DFT results

compound & symmetry & case & theory & remark & result \\
\hline
Hf4InN3 & P63/mmc & neutral H_i defect, simulation box of 48 atoms & HSE06 & doubtful & density of states within about 0.4 eV of the Fermi energy 0.207 states/eV per atom \\
WCo4NiSi9 & R3m & - & OFR2 & - & density of states within about 0.4 eV of the Fermi energy 0.318 states/eV per atom \\
Ir3Rh & P4/mmm & neutral Ir vacancy (next to 8 Ir and 4 Rh), 32-atom cell & optB86b-vdW & - & density of states within about 0.4 eV of the Fermi energy 1.058 states/eV per atom \\
Sr2Au3AgAl4 & C222 & Ga_Al defect (site 3 of 3), on 1 of 12 sublattice sites & optB88-vdW & - & density of states within about 0.4 eV of the Fermi energy 0.473 states/eV per atom \\
NbSn2Te4Se2 & C2/m & - & HSE06+D3(BJ) & - & density of states within about 0.4 eV of the Fermi energy 0.284 states/eV per atom \\
La8Bi3Te4Se & R-3m & - & HSEsol & - & density of states within about 0.4 eV of the Fermi energy 0.435 states/eV per atom \\
SrIr2GaSn & P4/nmm & neutral C_i defect, simulation box of 30 atoms & r²SCAN & - & density of states within about 0.4 eV of the Fermi energy 0.434 states/eV per atom \\
Fe13Ge3 & Pm-3m & Sb_Fe defect (site 4 of 4), on 1 of 26 sublattice sites & r²SCAN & - & density of states within about 0.4 eV of the Fermi energy 0.576 states/eV per atom; spin polarisation in the vicinity of the Fermi level -39.30 %; net spin magnetic moment per cell 64.04 μ_B; maximum site-projected spin moment 2.953 μ_B \\
Mg2Pd4AuBi & R-3m & neutral Mg_Bi defect, simulation box of 32 atoms & PBEsol & - & density of states within about 0.4 eV of the Fermi energy 0.416 states/eV per atom \\
NbMo4PtAl2 & Pm & - & HSE12+SOC & - & density of states within about 0.4 eV of the Fermi energy 0.419 states/eV per atom \\
LaSnO & P4/nmm & - & TM & - & density of states within about 0.4 eV of the Fermi energy 0.256 states/eV per atom \\
Zr4ZnO2 & P21/m & - & r²SCAN & - & density of states within about 0.4 eV of the Fermi energy 0.465 states/eV per atom \\
CaCuSn & P4/nmm & Ni_Cu defect, on 1 of 8 sublattice sites & r2SCAN+rVV10 & - & density of states within about 0.4 eV of the Fermi energy 0.489 states/eV per atom \\
Mg8AuAl2 & Immm & - & r2SCAN+rVV10 & - & density of states within about 0.4 eV of the Fermi energy 0.312 states/eV per atom \\
Y3NiSn5 & P31m & neutral Va_Sn defect (10-fold site), simulation box of 27 atoms & HSE12 & - & density of states within about 0.4 eV of the Fermi energy 0.410 states/eV per atom \\
Sc8C3NS3 & R-3m & Hf_Sc defect (6-fold site), on 1 of 16 sublattice sites & MS1 & - & density of states within about 0.4 eV of the Fermi energy 0.281 states/eV per atom \\
ZrTiMo2C4 & P-1 & - & optB88-vdW & - & density of states within about 0.4 eV of the Fermi energy 0.348 states/eV per atom \\
MgZr3N & Pmmm & neutral Zr vacancy (site 2 of 2), 30-atom cell & HSEsol & - & density of states within about 0.4 eV of the Fermi energy 0.487 states/eV per atom \\
MgWRh6 & P4/mmm & neutral C_i defect, simulation box of 32 atoms & r²SCAN & - & density of states within about 0.4 eV of the Fermi energy 0.676 states/eV per atom \\
LaTaGe & P4/nmm & Ga_Ge defect, on 1 of 8 sublattice sites & r²SCAN & - & density of states within about 0.4 eV of the Fermi energy 0.721 states/eV per atom \\
Fe2PtNiN & P4/mmm & Ru substituting for Fe, 1 in 12 & PBEsol & - & density of states within about 0.4 eV of the Fermi energy 0.915 states/eV per atom; spin polarisation in the vicinity of the Fermi level -41.37 %; net spin magnetic moment per cell 33.2 μ_B; maximum site-projected spin moment 2.458 μ_B \\
NbMoSe3Te & P-3m1 & As substituting for Se (site 3 of 3), 1 in 18 & optB88-vdW & - & density of states within about 0.4 eV of the Fermi energy 0.565 states/eV per atom \\
InAl5N3As3 & Cm & - & PBEsol & - & density of states within about 0.4 eV of the Fermi energy 0.070 states/eV per atom \\
Pd12Ag3Ga & P4/mmm & Cu_Ag defect (site 1 of 2), on 1 of 6 sublattice sites & r²SCAN & - & density of states within about 0.4 eV of the Fermi energy 0.885 states/eV per atom \\